Simulation summary

PBE gives the (11-20) surface of ScAlO3 (R3c) (10.2 Å film) a specific surface energy of 1.4 J/m².
PBE predicts that the (101) facet of BiSc2O4Br (No. 123) (3.6 Å thick) has a specific surface energy of 0.5 J/m².
revPBE gives the (010) surface of Co3NiSi2 (P21/m) (3.7 Å film) (remark: doubtful: it includes the strain energy of another functional's geometry) a specific surface energy of 2.1 J/m².
PET-OMAD-S (machine-learned potential) predicts that the (100) surface of Pb4SnS5 (I4/mmm) (4.2 Å film) has a specific surface energy of 0.3 J/m².
MACE-MPA-0 (machine-learned potential) gives the (001) surface of PdSi (P213) (4.9 Å film) a specific surface energy of 0.7 J/m².
PBE gives the (11-20) facet of SnGeSTe (No. 160) (8.2 Å thick) (remark: doubtful: it includes the strain energy of another functional's geometry) a specific surface energy of 0.2 J/m².
PBEsol+U gives the (100) facet of β-AlCuO2 (13.0 Å thick) (remark: doubtful: it includes the strain energy of another functional's geometry) a specific surface energy of 1.7 J/m².
PBEsol predicts that the (0001) facet of indium aluminum telluride (InAlTe3) (No. 148) (6.5 Å thick) has a specific surface energy of 0.2 J/m².
SCAN gives the (001) facet of thenardite (Na2SO4) (15.4 Å thick) (remark: doubtful: it includes the strain energy of another functional's geometry) a specific surface energy of 0.4 J/m².
LDA predicts that the (100) facet of scandium aluminum nitride (Sc5AlN6) (No. 12) (6.7 Å thick) (remark: doubtful: it includes the strain energy of another functional's geometry) has a specific surface energy of 1.4 J/m².
PET-OMat-S (machine-learned potential) predicts that the (11-20) facet of manganese telluride (MnTe) (No. 194) (4.1 Å thick) (remark: not the ground state) has a specific surface energy of 0.2 J/m².
PET-OMAD-S+D3(BJ) (machine-learned potential) gives the (010) facet of magnesium zinc oxide (Mg3ZnO4) (No. 12) (7.5 Å thick) a specific surface energy of 2.6 J/m².
PBE+D3(BJ) predicts that the (0001) facet of alpha-quartz SiO2 (No. 154) (5.4 Å thick) (remark: doubtful: it includes the strain energy of another functional's geometry) has a specific surface energy of 2.4 J/m². In the lab, SiO2 (quartz, P3121) shows a mean surface energy of 0.78 J/m² (powder).
r2SCAN gives the (100) facet of molybdenum cobalt boride (MoCo2B4) (No. 71) (7.6 Å thick) (remark: doubtful: it includes the strain energy of another functional's geometry) a specific surface energy of 3.2 J/m².
SevenNet-l3i5 (machine-learned potential) predicts that the (11-20) facet of tantalum niobium carbide (TaNbC2) (No. 187) (6.1 Å thick) has a specific surface energy of 2.4 J/m².
PBEsol+U gives the (100) surface of HfTiO4 (I-4m2) (7.8 Å film) a specific surface energy of 0.9 J/m².
LDA predicts that the (11-20) facet of Pb2SeTe (No. 166) (6.6 Å thick) has a specific surface energy of 0.6 J/m².
r2SCAN gives the (100) surface of SrZrAg2Ga2 (Imm2) (8.6 Å film) (remark: doubtful: it includes the strain energy of another functional's geometry) a specific surface energy of 1.3 J/m².
PBEsol gives the (110) facet of alpha-InCuSe2 (6.2 Å thick) (remark: doubtful: it includes the strain energy of another functional's geometry) a specific surface energy of 0.4 J/m².
PBEsol gives the (100) facet of orthorhombic PtSi (11.2 Å thick) a specific surface energy of 1.8 J/m².
r2SCAN gives the (110) surface of CoCuAl2 (P4/mmm) (6.1 Å film) (remark: doubtful: it includes the strain energy of another functional's geometry) a specific surface energy of 1.8 J/m².
PBE gives the (010) surface of W5Mo (Cmmm) (9.0 Å film) a specific surface energy of 3.2 J/m².
PBE predicts that the (10-10) facet of hcp Zn (6.9 Å thick) has a specific surface energy of 0.5 J/m². Measurements on Zn (P63/mmc) find a mean surface energy of 0.83 J/m² (solid at melting point).
PBE predicts that the (010) surface of PtNiSi2 (Pmc21) (11.7 Å film) has a specific surface energy of 2.0 J/m².